DFT results

Formula & Space group & System & Functional & Remark & Result \\
\hline
WNi4 & I4/m & -2% uniaxial strain along [100] & r2SCAN & without LO-TO splitting & highest optical phonon frequency at Γ 274 cm^-1 \\
Cd3Cu & P4/mmm & - & PET-OMAD-S (machine-learned potential) & - & bulk modulus K 74 GPa \\
ZrNbMo & Imma & - & r2SCAN & - & atomic volume 19.2 Å³ per atom \\
BaAlIn3 & I4mm & - & PET-OMAD-S (machine-learned potential) & - & atomic volume 27.4 Å³ per atom \\